Within LDA on rescaled PBEsol geometries, the densely packed, square-faceted A step on the (111) facet of cubic iridium (Ir) [Fm-3m, no. 225] (obtained from the unreconstructed stepped (223) surface with single-layer steps and 11.0 Å terraces) (remark: the same calculation in r2SCAN+rVV10 missed its lab check) is found to have a step formation energy per period of 742 meV and a step formation energy per length of 274.2 meV/Å.
The step along [1-10] on the (110) surface of WSi2 (C11b structure, unreconstructed, one layer high, from the vicinal (2 2 -1) surface with terraces 15.6 Å wide, lowest-energy edge termination in PBEsol at midway chemical potentials, whose least coordinated atom is Si with 5 neighbours, with 1 more Si atom per period than the crystal and its terraces would have) was studied in RPBE on rescaled PBEsol geometries (remark: the same calculation in r2SCAN+rVV10 missed its lab check; not converged with the slab's thickness or the k-mesh; the unreconstructed terrace may be unstable against steps), where its step formation energy per period (chemical potentials midway between the pure elements' limits) equals -90 meV, its step formation energy per length (chemical potentials midway between the pure elements' limits) equals -19.6 meV/Å, its step formation energy per period (W-rich, at pure W's chemical potential) equals 141 meV and its step formation energy per period (Si-rich, at pure Si's chemical potential) equals -321 meV.
The [-12-10]-oriented step edge on the (10-10) face of hexagonal elemental ruthenium (Ru) [P63/mmc, no. 194] ((30-31) vicinal slab, no reconstruction, step height 1 layer, terrace width 12.7 Å, short first interlayer spacing on the terrace, second-lowest-energy step-edge termination (PBEsol), minimum coordination number 6 at Ru) was studied in LDA on rescaled PBEsol geometries (remark: the same calculation in r2SCAN+rVV10 missed its lab check), where its step formation energy per period equals 814 meV and its step formation energy per length equals 304.3 meV/Å.
The [001]-oriented step edge on the (110) face of cubic nickel monoaluminide (NiAl) [Pm-3m, no. 221] (vicinal (320), terrace width = 10.1 Å, step height = 1 layer, unreconstructed, minimum-energy edge termination (PBEsol, midpoint μ), CN_min = 8 (Al), Al excess vs bulk + terraces = 0.5 atoms/period) was studied in RPBE on rescaled PBEsol geometries (remark: the same calculation in r2SCAN+rVV10 missed its lab check), where its step formation energy per period (chemical potentials midway between the pure elements' limits) equals 316 meV, its step formation energy per length (chemical potentials midway between the pure elements' limits) equals 108.3 meV/Å, its step formation energy per period (Ni-rich, at pure Ni's chemical potential) equals 638 meV and its step formation energy per period (Al-rich, at pure Al's chemical potential) equals -6 meV.
Within RPBE on rescaled PBEsol geometries, the [001]-oriented step edge on the (110) face of cubic wolfram (W) [Im-3m, no. 229] (obtained from the unreconstructed stepped (210) surface with single-layer steps and 6.7 Å terraces) (remark: the same calculation in r2SCAN+rVV10 missed its lab check) is found to have a step formation energy per period of 871 meV and a step formation energy per length of 272.2 meV/Å.
Within LDA on rescaled PBEsol geometries, the [010]-oriented step edge on the (100) face of cubic elemental rhodium (Rh) [Fm-3m, no. 225] (obtained from the unreconstructed stepped (501) surface with single-layer steps and 9.4 Å terraces) (remark: the same calculation in r2SCAN+rVV10 missed its lab check) is found to have a step formation energy per period of 503 meV and a step formation energy per length of 133.9 meV/Å.
Within LDA on rescaled PBEsol geometries, the [1-10]-oriented step edge on the (110) face of cubic copper (Cu) [Fm-3m, no. 225] (obtained from the unreconstructed stepped (5 5 -1) surface with single-layer steps and 8.9 Å terraces) (remark: the same calculation in r2SCAN+rVV10 missed its lab check) is found to have a step formation energy per period of 8 meV and a step formation energy per length of 3.4 meV/Å.
Within r2SCAN+rVV10 on rescaled PBEsol geometries, the step along [001] on the (110) surface of RuAl [Pm-3m] (unreconstructed, one layer high, from the vicinal (210) surface with terraces 6.3 Å wide, second lowest-energy edge termination in PBEsol at midway chemical potentials, whose least coordinated atom is Ru with 8 neighbours, with 0.5 fewer Al atoms per period than the crystal and its terraces would have) (remark: this method missed its lab check; run without spin, though a magnetic state lies lower; the unreconstructed terrace may be unstable against steps) is found to have a step formation energy per period (chemical potentials midway between the pure elements' limits) of 1318 meV, a step formation energy per length (chemical potentials midway between the pure elements' limits) of 442.1 meV/Å, a step formation energy per period (Ru-rich, at pure Ru's chemical potential) of 968 meV and a step formation energy per period (Al-rich, at pure Al's chemical potential) of 1668 meV.